With AM05, we obtain for MgLi (P$\bar{6}$m2, hexagonal) a ρλ figure of merit for c-axis transport of 12.58 10⁻¹⁶ Ω m². With r²SCAN, we obtain for Pt$_{4}$Mo (I4/m, tetragonal) a ρλ figure of merit for c-axis transport of 12.43 10⁻¹⁶ Ω m². Calculations on GaAu$_{2}$Zr$_{3}$ (P4/mmm, tetragonal) with r²SCAN yield a ρλ figure of merit for c-axis transport of 34.07 10⁻¹⁶ Ω m². With r²SCAN, we obtain for YRu2GaSi (I4mm) a ρλ figure of merit for c-axis transport of 112.2 10⁻¹⁶ Ω m². Calculations on CaIn2Sn2 (P-3m1) (on the lattice of CaIn2Ge2) with r²SCAN yield a ρλ figure of merit for c-axis transport of 88.21 10⁻¹⁶ Ω m². Calculations on HfTaSi2 (P4/mmm) (on the lattice of HfTaAl2) with r²SCAN yield a ρλ figure of merit for c-axis transport of 8.342 10⁻¹⁶ Ω m². With r²SCAN, we obtain for LaAgN (P4/nmm) a ρλ figure of merit for c-axis transport of 37.85 10⁻¹⁶ Ω m². Calculations on Sn$_{2}$Cu$_{2}$Ag (P$\bar{6}$m2, hexagonal) (on the lattice of PdCu2Sn2) with GGA-PBEsol yield a ρλ figure of merit for c-axis transport of 12.23 10⁻¹⁶ Ω m². With GGA-PBEsol, we obtain for Ga$_{2}$Cu$_{2}$CaLa (P$\bar{3}$m1, trigonal) a ρλ figure of merit for c-axis transport of 14.47 10⁻¹⁶ Ω m². Calculations on CuNb$_{5}$ (P4/mmm, tetragonal) with GGA-PBEsol yield a ρλ figure of merit for c-axis transport of 10.85 10⁻¹⁶ Ω m². Calculations on TaVSi (P4/nmm, tetragonal) with r²SCAN yield a ρλ figure of merit for c-axis transport of 21.55 10⁻¹⁶ Ω m². Calculations on Ir5Ru (P4/mmm) with GGA-PBEsol yield a ρλ figure of merit for c-axis transport of 5.021 10⁻¹⁶ Ω m². With GGA-PBEsol, we obtain for Cu$_{2}$LaBaSb$_{2}$ (P$\bar{3}$m1, trigonal) (remark: doubtful) a ρλ figure of merit for c-axis transport of 231.5 10⁻¹⁶ Ω m². Calculations on Y3Ru2Pt (P4/mmm) with GGA-PBEsol yield a ρλ figure of merit for c-axis transport of 13.12 10⁻¹⁶ Ω m², a ν (Hill average) of 0.321, a polycrystalline longitudinal sound velocity of 4.542 km s⁻¹, a polycrystalline shear wave velocity of 2.334 km s⁻¹ and a θ$_{D}$ from elastic constants of 289.7 K. Calculations on AlZn$_{2}$MgCa (I$\bar{4}$m2, tetragonal) with r²SCAN yield a ρλ figure of merit for c-axis transport of 10.90 10⁻¹⁶ Ω m². With r²SCAN, we obtain for Pt$_{2}$LaGe$_{2}$ (I4/mmm, tetragonal) a ρλ figure of merit for c-axis transport of 11.97 10⁻¹⁶ Ω m².